Computed values

Crystal & Space group & Case & Theory & Remark & Work function φ [eV] \\
\hline
K2Pd3Se4 & Fmmm, no. 69 & (110) facet, 10.9 Å thick & HISS & - & 4.64 \\
Au3Ag6In2 & - & (001)-oriented film, ~10 Å thick, indexed on the ordered crystal's axes, outermost Ag replaced by Bi & HISS & doubtful & 4.01 \\